1. Si2N2O (space group Cmc21), Sc on Si's site, charge 0, spin 1/2, about C1 symmetry: r2SCAN on HSE06 geometries spin population summed over all N atoms 0.93 electrons, spin population summed over all O atoms 0.09 electrons, spin population summed over all Sc atoms -0.01 electrons, spin population summed over all Si atoms -0.01 electrons
2. β-Si3N4, Nb_Si center, spin-1/2 center with charge 0, near-Cs symmetry: PBEsol on HSE06 geometries spin population summed over all N atoms 0.23 electrons, spin population summed over all Nb atoms 0.64 electrons, spin population summed over all Si atoms 0.12 electrons